Simulation summary

α-cristobalite SiO2(101) with 4.9 single silanols per nm², band of the antisymmetric C-H stretch of CH3 bonded to N (the 2nd highest in wavenumber of 3 such; one mode per cell) at the reacting site after the step O-H* + Mo(NtBu)2(NMe2)2 → O-Mo(NtBu)2(NMe2)* + HNMe2, 1.6 nm² cell by r2SCAN+rVV10 (remark: not checked against measurements; the product may have lower forms) -> absolute IR intensity A per cell (E-field perpendicular to the surface) 0.7 km/mol